DFT results

MgGa2Se4 (magnesium gallium selenide) (I-42m, #121), (101) face by HSE06, with the vacuum from r2SCAN+rVV10 => ionisation energy by HSE06 at the most stable face 6.75 eV, electron affinity by HSE06 4.46 eV
AuO2Sc (R-3m, #166), (01-12) face by HSE06, with the vacuum from r2SCAN => ionisation energy by HSE06 at the most stable face 5.45 eV, electron affinity by HSE06 2.50 eV
Tl3VS4 (thallium vanadium sulfide) (I-43m, #217), (110) face by HSE06, with the vacuum from r2SCAN+rVV10 => ionisation energy by HSE06 at the most stable face 5.84 eV, electron affinity by HSE06 3.10 eV
Ga2S2Se (Imm2, #44), (110) face by HSE06, with the vacuum from r2SCAN+rVV10 => ionisation energy by HSE06 at the most stable face 5.98 eV, electron affinity by HSE06 4.30 eV
AlInSe4Si (I222, #23), (110) face by HSE06, with the vacuum from r2SCAN => ionisation energy by HSE06 at the most stable face 5.63 eV, electron affinity by HSE06 2.64 eV
PaS4Tl3 (I-43m, #217), (100) face by HSE06, with the vacuum from r2SCAN+rVV10 => ionisation energy by HSE06 at the most stable face 6.10 eV, electron affinity by HSE06 4.52 eV
HgCrO4 (mercuric chromate) (Cmcm, #63), (112) face by HSE06, with the vacuum from r2SCAN+rVV10 => ionisation energy by HSE06 at the most stable face 7.73 eV, electron affinity by HSE06 5.03 eV
Se4SiZn2 (I-4, #82), (100) face by HSE06, with the vacuum from r2SCAN+rVV10 => ionisation energy by HSE06 at the most stable face 6.65 eV, electron affinity by HSE06 3.83 eV